Computed values

Q: What does PBEsol give for CdHgZn<sub>2</sub>S<sub>4</sub> in #160?
A: The frequency of the lowest Γ-point optical mode (negative values denote imaginary frequencies) is 27.78 cm⁻¹.

Q: What does r2SCAN give for In<sub>4</sub>GaN<sub>5</sub> in #82?
A: The frequency of the lowest Γ-point optical mode (negative values denote imaginary frequencies) is 124.4 cm⁻¹.

Task: estimate the PET-MAD-S 1.6 (machine-learned potential) result for PbGe<sub>3</sub>C<sub>2</sub> in #156 (under 5 GPa pressure).
Answer: frequency of the lowest Γ-point optical mode (negative values denote imaginary frequencies) 61.04 cm⁻¹

Q: What does SevenNet-l3i5 (machine-learned potential) give for GaAl<sub>3</sub>As<sub>4</sub> in #164?
A: The frequency of the lowest Γ-point optical mode (negative values denote imaginary frequencies) is 47.24 cm⁻¹.

Task: estimate the PBEsol result for ScPtCu in Cmcm.
Answer: frequency of the lowest Γ-point optical mode (negative values denote imaginary frequencies) 84.53 cm⁻¹, λ 0.290 and electron mean free path λ (300 K) 7.297 nm

Task: estimate the r2SCAN result for Au<sub>2</sub>SnSb in #166 (+1.5% biaxial strain parallel to (11-20), zero out-of-plane strain).
Answer: frequency of the lowest Γ-point optical mode (negative values denote imaginary frequencies) 70.29 cm⁻¹

Q: What does HSE06 give for zinc-blende beryllium selenide (under biaxial strain of +2.4% in the (111) plane)?
A: The frequency of the lowest Γ-point optical mode (negative values denote imaginary frequencies) is 474.6 cm⁻¹.

Q: What does PBEsol give for Sr<sub>2</sub>Mg<sub>2</sub>HfScPd<sub>4</sub> in #21?
A: The frequency of the lowest Γ-point optical mode (negative values denote imaginary frequencies) is 71.21 cm⁻¹.

Task: estimate the PBEsol result for Hf<sub>4</sub>RhZn in #123 (under biaxial strain of +3% in the (001) plane).
Answer: frequency of the lowest Γ-point optical mode (negative values denote imaginary frequencies) 57.18 cm⁻¹

Task: estimate the PET-OMat-S (machine-learned potential) result for In<sub>2</sub>GaB<sub>6</sub> in #166.
Answer: frequency of the lowest Γ-point optical mode (negative values denote imaginary frequencies) -97.30 cm⁻¹

Task: estimate the LDA result for Sc<sub>2</sub>H<sub>2</sub>ClBr<sub>3</sub> in #156.
Answer: frequency of the lowest Γ-point optical mode (negative values denote imaginary frequencies) 27.20 cm⁻¹

Q: What does r2SCAN give for CdGa<sub>4</sub>As<sub>4</sub>Te in #160?
A: The frequency of the lowest Γ-point optical mode (negative values denote imaginary frequencies) is 27.00 cm⁻¹.

Q: What does rVV10 give for MoReS<sub>3</sub>Te in #156?
A: The frequency of the lowest Γ-point optical mode (negative values denote imaginary frequencies) is 22.96 cm⁻¹.

Task: estimate the Hartree-Fock result for MgAl<sub>2</sub>Se<sub>4</sub> in #82.
Answer: frequency of the lowest Γ-point optical mode (negative values denote imaginary frequencies) 92.64 cm⁻¹

Q: What does r²SCAN+D3(BJ) give for Hf<sub>2</sub>SnSSe<sub>5</sub> in #8 (uniaxial [010] strain of +2%)?
A: The frequency of the lowest Γ-point optical mode (negative values denote imaginary frequencies) is 46.49 cm⁻¹.

Task: estimate the PET-MAD-S 1.6 (machine-learned potential) result for AgInSn in #107.
Answer: frequency of the lowest Γ-point optical mode (negative values denote imaginary frequencies) 35.38 cm⁻¹

Task: estimate the PBEsol result for WMo<sub>8</sub> in #139 (under biaxial strain of +1.2% in the (100) plane).
Answer: frequency of the lowest Γ-point optical mode (negative values denote imaginary frequencies) 121.5 cm⁻¹

Q: What does PBEsol give for ScPdPtZn in #216?
A: The frequency of the lowest Γ-point optical mode (negative values denote imaginary frequencies) is 105.0 cm⁻¹.

Task: estimate the PBEsol result for hexagonal Fe<sub>3</sub>Sn (shear strain of +3.6% between the [11-20] and [0001] directions).
Answer: frequency of the lowest Γ-point optical mode (negative values denote imaginary frequencies) 107.3 cm⁻¹

Task: estimate the SevenNet-0 (machine-learned potential) result for MnRh<sub>2</sub> in #12 (same cell size and shape as MnPd<sub>2</sub>).
Answer: frequency of the lowest Γ-point optical mode (negative values denote imaginary frequencies) 65.37 cm⁻¹

Q: What does PET-OMAD-S (machine-learned potential) give for RbBr<sub>2</sub> in #139?
A: The frequency of the lowest Γ-point optical mode (negative values denote imaginary frequencies) is 15.10 cm⁻¹.

Q: What does PET-MAD-S 1.6 (machine-learned potential) give for Ga4N3As in P3m1 (+1.5% uniaxial strain along [1-100])?
A: The frequency of the lowest Γ-point optical mode (negative values denote imaginary frequencies) is 66.24 cm⁻¹.

Task: estimate the PBEsol result for In<sub>4</sub>PAsSb<sub>2</sub> in #160 (under 1.5 GPa pressure).
Answer: frequency of the lowest Γ-point optical mode (negative values denote imaginary frequencies) 25.70 cm⁻¹

Q: What does HSE06 give for SrGaP in #129?
A: The frequency of the lowest Γ-point optical mode (negative values denote imaginary frequencies) is -49.25 cm⁻¹.

Q: What does HSE06 give for SrMgZnGa<sub>2</sub> in #119 (under biaxial strain of +1.5% in the (110) plane)?
A: The frequency of the lowest Γ-point optical mode (negative values denote imaginary frequencies) is 90.38 cm⁻¹.

Task: estimate the bond-order (force field) result for zinc-blende CdSe in F-43m (+3% uniaxial strain along [110]).
Answer: frequency of the lowest Γ-point optical mode (negative values denote imaginary frequencies) 222.5 cm⁻¹

Task: estimate the r2SCAN result for Mg<sub>2</sub>CdZn<sub>3</sub>O<sub>6</sub> in #156 (+1.6% biaxial strain parallel to (10-10), zero out-of-plane strain).
Answer: frequency of the lowest Γ-point optical mode (negative values denote imaginary frequencies) 57.30 cm⁻¹, average high-frequency dielectric constant 4.334 and orientationally averaged refractive index in the long-wavelength limit 2.082

Q: What does optB88-vdW give for Cu2S in Pn-3m?
A: The frequency of the lowest Γ-point optical mode (negative values denote imaginary frequencies) is -31.78 cm⁻¹.

Q: What does PBEsol give for Ga<sub>6</sub>BAs<sub>7</sub> in #160 (same cell size and shape as Al<sub>6</sub>BAs<sub>7</sub>)?
A: The frequency of the lowest Γ-point optical mode (negative values denote imaginary frequencies) is 35.88 cm⁻¹.

Task: estimate the HSE06 result for ZrTi<sub>2</sub>Al<sub>2</sub> in #127.
Answer: frequency of the lowest Γ-point optical mode (negative values denote imaginary frequencies) 106.2 cm⁻¹

Task: estimate the rVV10 result for OsOBr2 in Immm.
Answer: frequency of the lowest Γ-point optical mode (negative values denote imaginary frequencies) 82.49 cm⁻¹

Task: estimate the PET-MAD-S 1.6 (machine-learned potential) result for delta-AuSn in P63/mmc (+0.5% uniaxial strain along [0001]).
Answer: frequency of the lowest Γ-point optical mode (negative values denote imaginary frequencies) 48.46 cm⁻¹